Computed values

With SevenNet-l3i5+D3(BJ) (machine-learned potential), we obtain for ordered Zr₀.₅Ti₀.₅O₂ (I-4m2) a volume of 13.1 Å³/atom.
With LDA, we obtain for a neutral tellurium vacancy defect (next to 3 Mn and 1 Zn) in manganese zinc telluride (MnZnTe₂) (R3m) (28-atom cell, μ_i = μ_i(pure element)) (remark: not the ground state; doubtful: it includes the strain energy of another functional's geometry) a formation energy of 3.40 eV.
With PBE, we obtain for germanium replacing silicon in willemite-II Si₃N₄ (I-43d) (on 1 of 12 sublattice sites) a lattice constant a of 6.520 Å, a mean distance from the doped site to its 4 nearest neighbours of 1.857 Å and a change in volume per atom of 1.467 %.
Calculations on magnesium cadmium zinc sulfide (MgCd₃Zn₂S₆) (C2) with r2SCAN (remark: doubtful: it includes the strain energy of another functional's geometry) yield an energy of mixing from Cd2ZnS3 and Mg2ZnS3 in the I-4m2 structure of -0.016 meV/atom.
With PBE+D3(BJ), we obtain for a sheet of Bi3SbTe6 (Pm) (2 layers) a calculated smallest direct gap of 0.548 eV.
With r2SCAN, we obtain for a neutral arsenic vacancy defect (site 3 of 5) in Al₄BAs₅ (Cm) (30-atom supercell) a mean outward shift of the defect site's first shell of neighbours of -0.314 Å and a largest shift of a host atom of 0.465 Å.
Calculations on ordered InAs₀.₅P₀.₅ (P-4m2) with HSE06 (remark: doubtful: it includes the strain energy of another functional's geometry) yield an energy of mixing from InAs and InP in the F-43m structure of 5.943 meV/atom.
Calculations on the Ir-Co-Ni-Cu compound IrCoNiCu (Pmm2) with PBE yield a lattice constant a of 2.622 Å, a lattice constant b of 3.603 Å, a lattice constant c of 5.148 Å, a density of 12.75 g/cm³, a mean distance to the nearest neighbour of 2.546 Å and a shortest distance between two atoms of 2.544 Å.
Calculations on the (100) surface of ThPd2Si2 (I4/mmm) (10.4 Å film) with PBEsol yield a surface energy of 1.86 J/m2.
Calculations on the (110) surface of chalcopyrite BeSiN2 (I-42d) (5.8 Å film) with HSE06 yield an ionization energy of 7.14 eV.
Calculations on silicon replacing arsenic in Ga₃As₂P (I-4m2) (on 1 of 10 sublattice sites) with r2SCAN yield a lattice constant a of 3.958 Å, a lattice constant c of 16.73 Å, a mean distance from the doped site to its 4 nearest neighbours of 2.377 Å and a change in volume per atom of -0.196 %.
Calculations on a (11-20)-oriented AlTlPAs surface (P3m1) (8.2-Å-thick slab) with optB88-vdW yield an electron affinity of 4.36 eV.
With LDA, we obtain for a (11-20)-oriented V₂CO surface (R-3m) (4.4-Å-thick slab) a density of states within about 0.2 eV of the Fermi level of 0.815 states/eV per atom.
Calculations on a neutral molybdenum-on-tantalum antisite defect in ordered Nb₀.₅Ta₀.₅Mo (I4/mmm) (-3% biaxial strain in the (001) plane, 32-atom supercell) with LDA yield a density of states within about 0.4 eV of the Fermi level of 0.608 states/eV per atom.
With HSE06@PBE, we obtain for a (110)-oriented Rb₃BrI₂ surface (P4/mmm) (12.1-Å-thick slab) an electron affinity of 1.43 eV.
With GFN1-xTB (tight binding), we obtain for SnSi₅C₆ (Pm) a mean electron effective mass of 0.42 m_e.
Calculations on a neutral O vacancy (3-fold site) in H2FeSO5 (C2/c) (36-atom cell) with LDA yield a mean outward shift of the defect site's first shell of neighbours of -0.044 Å and a largest shift of a host atom of 0.557 Å.
Calculations on a (110) film of HgTe (about 7 Å thick) with HSE06@PBE yield an ionization energy of 5.35 eV.
With vdW-DF-cx, we obtain for a (10-10)-oriented ordered Mg₀.₅Zn₀.₅Se surface (P6₃mc) (10.6-Å-thick slab) a calculated smallest direct gap of 1.620 eV.
With PET-OMat-S (machine-learned potential), we obtain for Hf3Ru3BiAsP (P-6) a volume of 17.4 Å³/atom.
With PET-OMat-S (machine-learned potential), we obtain for Ta substituting for Mo in MoP2 (P63/mmc) (1 in 8) a substitution energy of -0.09 eV.
Calculations on a neutral In-on-Ga antisite in In2AlGaN4 (Pm) (32-atom cell, from the pure elements) with PBE (remark: doubtful: it includes the strain energy of another functional's geometry) yield a formation energy of 1.97 eV.
Calculations on a neutral barium vacancy defect in SrBa₂P₂O₈ (R-3m) (26-atom cell, μ_i = μ_i(pure element)) with PBEsol yield a formation energy of 9.64 eV.
With PBEsol, we obtain for the (10-10) surface plane of Ti-Nb-Al compound Ti₂NbAl₃ (P-3m1) (11.7-Å-thick slab) a mean distance to the nearest neighbour of 2.650 Å, a distance between the film's outermost nuclei of 10.61 Å and a shortest distance between two atoms of 2.585 Å.